Computed values

NiPd₂Pt₂ [I4/mmm] by r2SCAN + SOC -> Ni orbital moment for magnetization along the c axis 0.027 μ_B, Pd orbital moment for magnetization along the c axis 0.025 μ_B, Pt orbital moment for magnetization along the c axis 0.087 μ_B, orbital magnetic moment of nickel with spins along [110] -0.009 μ_B, orbital magnetic moment of palladium with spins along [110] 0.014 μ_B, orbital magnetic moment of platinum with spins along [110] 0.123 μ_B
MgAgAs-type ErPdSb by r2SCAN0 -> ΔH_f -1.5 eV/atom
Si [Ia-3], holes by HSE06 + SOC -> largest ratio of power factor to scattering time at 300 K with a thermopower of at least 100 μV/K in magnitude 5.8 ×10¹⁰ W/(m K² s), largest ratio of power factor to scattering time at 600 K with a thermopower of at least 100 μV/K in magnitude 19 ×10¹⁰ W/(m K² s)
Th₂Au [I4/mcm], gold-197 Mössbauer spectra by DFT (r2SCAN) -> quadrupole splitting ΔE_Q of Au 0.65 mm/s, V_zz at the Au nucleus 6.17 ×10²¹ V/m², EFG asymmetry parameter η at the Au site 0.00
ordered Hf₀.₅Ti₂.₅Mn₂ [P4/mmm] by DFT (r2SCAN) -> Curie point T_c 718 K, mean-field ordering temperature 983 K, θ_CW 980 K, spin-wave bandwidth 432 meV
tetragonal bismuth chloride oxide [P4/nmm], S(Cl) center, under the most favorable growth conditions for the defect by r2SCAN+rVV10 with HSE06 band edges (remark: further charges may be stable) -> charge-state +2 formation energy (E_F at the VB maximum) -0.71 eV
C₁₅H₁₀BrHgI₂N₃O [P2₁/m] by r2SCAN+rVV10 -> V_zz at the Hg nucleus -44.6 ×10²¹ V/m², EFG asymmetry parameter η at the Hg site 0.72, Hg quadrupolar coupling constant C_Q (absolute value) 418 MHz, position of the highest-frequency peak in the mercury NQR spectrum 226 MHz, EFG asymmetry parameter η at the O site 0.04
Ge₂As₂Te₅ [P3̄m1] by r2SCAN + SOC (remark: The undoped crystal's own electrons and holes change the coefficient by 10 μV/K or more up to 10¹⁸ per cm³ at 300 K, up to 10¹⁹ at 600 K and up to 10²⁰ at 900 K, and the second set's often at heavier doping and lower temperature too. Those values, of which some even have their sign reversed, hang on the gap, and on giving electrons and holes the same relaxation time. r2SCAN usually makes a gap too narrow. HSE06 gives these bands a gap of 0.37 eV) -> intrinsic Seebeck coefficient along the a axis at 300 K -37 uV/K, intrinsic Seebeck coefficient along the a axis at 600 K -19 uV/K, intrinsic Seebeck coefficient along the a axis at 900 K -38 uV/K, Seebeck coefficient S_c of the undoped material at 900 K 77 uV/K
Ba3SrCa2S6 [C2/m] by r2SCAN+rVV10 and r2SCAN -> h⁺ polaron eff. mass 1.4 m0
FeNi7Rh2 [P-1] by r2SCAN + SOC -> orbital contribution to the Fe magnetic moment with spins oriented along [−0.05 1 0.13] 0.058 μ_B, orbital contribution to the Rh magnetic moment with spins oriented along [−0.05 1 0.13] 0.043 μ_B, orbital contribution to the Fe magnetic moment with spins oriented along [1 0.30 0.04] 0.057 μ_B, orbital contribution to the Rh magnetic moment with spins oriented along [1 0.30 0.04] 0.048 μ_B
Mn₂CrSe₃S [Cm] by DFT (r2SCAN) -> √⟨u²⟩ per Cartesian component for Mn at 0 K 0.049 Å, √⟨u²⟩ per Cartesian component for Cr at 0 K 0.044 Å, √⟨u²⟩ per Cartesian component for Se at 0 K 0.042 Å, √⟨u²⟩ per Cartesian component for S at 0 K 0.052 Å
wurtzite GaSb [P63mc] by r2SCAN+rVV10 -> √⟨u²⟩ per Cartesian component for Ga at 0 K 0.045 Å, √⟨u²⟩ per Cartesian component for Sb at 0 K 0.039 Å
Ag₃SbSe₂S₂ [C2], Hᵢ center by hybrid DFT (HSE06) (remark: further charges may be stable) -> ε(-/+) − E_v 1.03 eV, E_c − ε(-/+) 0.05 eV
AgCuGa2O4 [P-6m2] by r2SCAN + SOC (remark: The undoped crystal's own electrons and holes change the coefficient by 10 μV/K or more up to 10¹⁹ per cm³ at 600 K and up to 10²⁰ at 900 K, and the second set's often at heavier doping and lower temperature too. Those values, of which some even have their sign reversed, hang on the gap, and on giving electrons and holes the same relaxation time. r2SCAN usually makes a gap too narrow. HSE06 gives these bands a gap of 1.64 eV) -> intrinsic Seebeck coefficient along the a axis at 300 K -500 uV/K, Seebeck coefficient S_c of the undoped material at 300 K -1007 uV/K
Ba₂AuAl₃ [Fmmm], gold-197 Mössbauer spectra by DFT (r2SCAN) -> quadrupole splitting ΔE_Q of Au 3.72 mm/s, V_zz at the Au nucleus 35.0 ×10²¹ V/m², EFG asymmetry parameter η at the Au site 0.05
Cu₂AuSiS₄ [I4̄2m] by DFT (r2SCAN) -> V_zz at the Au nucleus 10.2 ×10²¹ V/m², EFG asymmetry parameter η at the Au site 0.00
lithium platinate (Li₂PtO₃) [C2/m] by DFT (r2SCAN) -> polaron mass for electrons 2.6 m0
Cs₂HgSn₃Se₈ [P2₁2₁2₁] by r2SCAN+rVV10 -> V_zz at the Hg nucleus 5.62 ×10²¹ V/m², EFG asymmetry parameter η at the Hg site 0.57, Hg quadrupolar coupling constant C_Q (absolute value) 52.6 MHz, position of the highest-frequency peak in the mercury NQR spectrum 27.7 MHz
NaTi₂N₃ [Cmcm] by r2SCAN shifted to the HSE06 gap -> direct absorption edge (α = 10 μm⁻¹) 2.78 eV
MnAu₄Sn [P4/mmm] by r2SCAN + SOC -> MCA constant -0.20 MJ/m³, magnetic anisotropy energy (MAE) -0.14 meV per magnetic atom
CrTeS [P3m1] by r2SCAN + SOC -> Cr orbital moment for magnetization along the c axis -0.011 μ_B, Te orbital moment for magnetization along the c axis 0.011 μ_B, Cr orbital magnetic moment (spin quantization axis along a) 0.011 μ_B, Te orbital magnetic moment (spin quantization axis along a) 0.019 μ_B
LaPtGe [P6̄m2] by DFT (r2SCAN) -> V_zz at the Pt nucleus 41.7 ×10²¹ V/m², EFG asymmetry parameter η at the Pt site 0.00
La₁₂Co₆Ge [Im3̄] by r2SCAN + SOC -> MCA constant 0.028 MJ/m³, magnetic anisotropy energy (MAE) 0.015 meV per magnetic atom
LaMnCoP₂ [I4̄m2] by r2SCAN + SOC -> Mn orbital moment for magnetization along the c axis 0.007 μ_B, Co orbital moment for magnetization along the c axis 0.074 μ_B, orbital magnetic moment of manganese with spins along [1 1̄ 0] 0.022 μ_B